Simulation summary

When Ag2 Hg1 S1 Sn1 Te3 in Cm, no. 8 is calculated with r2SCAN+rVV10, the occupied S 3p band centre relative to the VBM is -3.39 eV.

We ran r2SCAN+rVV10 on Hf1 S3 in P2_1/m, no. 11 and found that its C44 is 20.9 GPa, its C55 is 11.8 GPa, its C66 is 37.5 GPa, its C15 is -0.3 GPa, its C25 is 0.6 GPa and its C35 is 1.6 GPa.

We ran r2SCAN on Ge3 La3 Pt2 in Cmcm, no. 63 and found that its n(La 5d) per atom summed over filled states is 2.0, its centroid of the occupied La 5d PDOS (E_F = 0) is -2.49 eV, its n(La 4f) per atom summed over filled states is 0.2, its centroid of the occupied La 4f PDOS (E_F = 0) is -1.75 eV, its n(Pt 5d) per atom summed over filled states is 8.9 and its centroid of the occupied Pt 5d PDOS (E_F = 0) is -3.46 eV.

We ran r2SCAN+rVV10 on Na1 Nb1 Rb2 S4 in P-1, no. 2 and found that its electron effective mass at 11° from [011] is 1.9 m_0, its electron effective mass at 22° from [11−1] is 2.1 m_0 and its electron effective mass at 20° from the a axis is 2.7 m_0.